Calculated properties

ordered Cd₀.₂₅Hg₀.₂₅Zn₀.₅S (space group No. 121)
functional: HSE
calculated E_gap: 2.0 eV

PbHgSSe (space group No. 156)
functional: HSEsol
calculated E_gap: 1.1 eV

ZrRuCoMg (space group No. 216)
functional: GGA-PBEsol
calculated E_gap: 0.0 eV

HgF (space group No. 139), at p = 0.5 GPa
functional: HSE06+D3
remark: doubtful: two programs disagree under rev-vdW-DF2
calculated E_gap: 2.4 eV

CuHg₂GaS₄ (space group No. 121)
functional: GGA-PBEsol
calculated E_gap: 0.0 eV

ordered Cs₂Cd₀.₅Zn₀.₅Ge (space group No. 12)
functional: HSE
calculated E_gap: 0.8 eV

ordered SnS₀.₄Se₀.₂Te₀.₄ (space group No. 107), constrained to the Ge₅S₂SeTe₂ lattice
functional: HSE
calculated E_gap: 0.0 eV

ordered Hg₀.₅Mg₀.₅Se₀.₅Te₀.₅ (space group No. 160)
functional: PBEsol0
calculated E_gap: 1.3 eV

In5Ga2AlN8 (space group P3m1)
functional: WC
calculated E_gap: 0.3 eV

LiFeBr₂I₂ (space group No. 5), (001) in-plane biaxial strain of -1.5%
functional: GGA-PBEsol
calculated E_gap: 0.7 eV

hexagonal La₂O₂S
functional: HSEsol
calculated E_gap: 4.1 eV

TiCr2RuC2 (space group P63/mmc)
functional: HSE
calculated E_gap: 0.0 eV

MgZrO₃ (space group No. 99)
functional: GW (G0W0@PBE)
calculated E_gap: 3.6 eV

ordered Ca₂Sn₀.₅Ge₀.₅Se₃ (space group No. 12)
functional: LDA
calculated E_gap: 1.3 eV

Ag₆AsPO₈ (space group No. 146), (101̄0) in-plane biaxial strain of -3%
functional: GW (G0W0@PBE)
remark: doubtful: the cells may differ in a second way, such as a distortion that only some of them made, so their differences needn't come from the stated change
calculated E_gap: 1.2 eV

B4N2PSb (space group Cm)
functional: HSE
calculated E_gap: 0.0 eV

n-butane (C₄H₁₀), at p = 2 GPa
functional: mTASK
calculated E_gap: 12.1 eV

AsSe (space group No. 14), at p = 4 GPa
functional: ωB97X
calculated E_gap: 5.6 eV
experiment: AsSe (amorphous) at ambient pressure: optical gap = 2.0 eV (approximate)

ZrSiO₄ (space group No. 65)
functional: QSGW
calculated E_gap: 4.4 eV
experiment: ZrSiO4 (amorphous): band gap = 6.0 eV

GeSb4Se7 (space group P-3m1)
functional: vdW-DF2
calculated E_gap: 0.3 eV

LuAgS₂ (space group No. 109)
functional: DD-r2SCANH
calculated E_gap: 2.2 eV

ordered FeCoPd₂As₁.₅P₀.₅ (space group No. 42), shear strain of +2.4% between the [010] and [001] directions
functional: BEEF-vdW
calculated E_gap: 0.0 eV

Zr₂WReS₈ (space group No. 25), shear strain of +3% between the [100] and [001] directions
functional: vdW-DF3-opt2
calculated E_gap: 0.0 eV

Pt2Ge2TeSe (space group P21), +2% uniaxial strain along [010], other dimensions held
functional: evGW0@r2SCAN
calculated E_gap: 0.7 eV